Computed values

α-Al₂O₃ [R3̄c], Zr_Al defect, charge 0, spin 1/2, about C1 symmetry, nucleus: Al with 6 O at 1.84 to 1.97 Å, 3.57 Å from the atom with the most spin / DD-PBE0 on HSE06 geometries (remark: the sign means little, as η is near 1) / ²⁷Al nuclear quadrupole coupling constant (NQCC) 2.58 MHz
AlN (aluminum nitride), C_Al defect, charge -2, spin 1/2, about Cs symmetry, nucleus: Al with 4 N at 1.86 to 1.90 Å, 2.95 Å from the atom with the most spin, mean of 2 alike / HSE06 (remark: this charge is never the stable one) / ²⁷Al nuclear quadrupole coupling constant (NQCC) -2.25 MHz / EFG asymmetry parameter η 0.53 / local spin population from Voronoi analysis 0.011 electrons / N_s↑ − N_s↓ in the atom's PAW sphere 0.002 electrons / spin-up minus spin-down p occupation in the atom's PAW sphere 0.004 electrons / N_d↑ − N_d↓ in the atom's PAW sphere 0.002 electrons